formula; case; method; remark; core-level C 1s binding-energy shift (relative to C bonded to H, N and 2 C in gaseous SiH3(NiPr2)) [eV]; initial-state part of the C 1s shift (relative to C bonded to H, N and 2 C in gaseous SiH3(NiPr2)) [eV]; final-state (screening) part of the C 1s shift (relative to C bonded to H, N and 2 C in gaseous SiH3(NiPr2)) [eV]
clean m-HfO2(001); "C atom (in C6H16NSi; bonded to H, N and 2 C; one of 2 alike) of reacted SiH3(NiPr2) (split into C6H16NSi (on Hf and O) and H (on Hf)), coverage 0.95 per nm²"; r2SCAN ΔSCF on r2SCAN+rVV10 geometries; "not checked against measurements; the surface is metastable, as it has a lower form; other products may be lower"; -0.11; 0.79; -0.90